{"compound": "PbSnSb2Te2", "space_group": "P3m1", "method": "r2SCAN+rVV10", "incompressibility [GPa]": 35}
{"compound": "rhombohedral NaBa7Fe2Ti3Nb3O24", "space_group": "R3m", "method": "r2SCAN+U", "incompressibility [GPa]": 139}